tetragonal CNTiZr (space group P4/mmm); LDA; computed band gap 0.00 eV
tetragonal BCFeHf (space group P4/nmm); r2SCAN+SOC (remark: not the ground state); density of states within about 0.2 eV of the Fermi level 0.265 states/eV per atom; largest spin moment on one atom 1.638 μB; largest orbital moment on one atom, in size 0.035 μB
VRu3 (space group P63/mmc); HSE06; computed band gap 0.00 eV
orthorhombic BaMg2O3 (space group Immm); HSE06; energy of formation -2.72 eV/atom
orthorhombic GaSc (space group Pnma); MACE-MPA-0 (machine-learned potential); energy of formation -0.61 eV/atom
orthorhombic Mo5Ti3 (space group Cmmm); OFR2 (remark: doubtful: it includes the strain energy of another functional's geometry); energy of formation -0.07 eV/atom
orthorhombic IrSiTa (space group Pnma); BLYP (remark: doubtful: it includes the strain energy of another functional's geometry); energy of formation -0.58 eV/atom
InSiTe3, nanosheet, +1.5% biaxial strain in its plane; TASK; mean electron mass 0.38 m_e
tetragonal PTa (space group I4_1md); PBEsol; volume 15.5 Å³/atom
L21 Co2GeMn; r²SCAN; volume 11.5 Å³/atom
monoclinic HfSe6TaZr (space group Cm); r2SCAN+D3(BJ); density 7.081 g/cm³; mean distance to the nearest neighbour 2.625 Å; lattice constant a 13.97 Å; lattice constant b 3.658 Å; lattice constant c 8.882 Å; β of the conventional cell 107.2 °
rhombohedral Br2Cl2CsLu (space group R3m), at 0.5 GPa; HSE06@PBE; computed band gap 5.57 eV
3R-CuO2Sc, +4.5% biaxial strain in the (0001) plane; r2SCAN-L (remark: doubtful); hole mass (harmonic mean over directions) 1.074 m_e
SnPt2SSe5 (space group Cm); HSE06+D3(BJ); computed smallest direct gap 1.434 eV
rhombohedral Pb7S3SeTe3 (space group R3m); SevenNet-0 (machine-learned potential) (remark: without LO-TO splitting); top optical phonon 207 cm-1
Sn2Ta2O7 (space group C2/m), +2% biaxial strain in the (001) plane; r²SCAN; lattice constant a 8.308 Å; lattice constant b 7.026 Å; lattice constant c 5.385 Å; density 7.530 g/cm³; mean distance to the nearest neighbour 1.948 Å; shortest distance from Ta to its first shell of neighbours 1.874 Å; vs experiment: unstrained Sn2Ta2O7 (sukulaite, Fd-3m): density = 8.33 g/cm³ (synthetic)